{"compound": "MnCl4", "space_group": "C2/c", "system": "neutral Cl interstitial, 30-atom cell", "method": "r2SCAN+rVV10", "calculated largest energy gap near the Fermi level [eV]": 0.507, "calculated energy separation between the highest filled and lowest empty states [eV]": 0.507}
{"compound": "BaPb2I6", "space_group": "R-3m", "method": "LDA", "calculated largest energy gap near the Fermi level [eV]": 2.042, "calculated energy separation between the highest filled and lowest empty states [eV]": 2.042}
{"compound": "intermetallic Ca2MgZnBi4", "space_group": "I-4m2", "system": "neutral V(Ca) center, 32-atom simulation cell", "method": "r2SCAN", "remark": "doubtful", "average DOS within approximately ±0.4 eV of the Fermi level [states/eV per atom]": 0.258}
{"compound": "intermetallic TiCo4Al3", "space_group": "I4/mmm", "system": "neutral Co(Al) center (site 2 of 2), 32-atom simulation cell", "method": "r2SCAN", "average outward displacement of the defect's nearest neighbors [Å]": -0.036, "largest atomic shift in the host crystal [Å]": 0.042}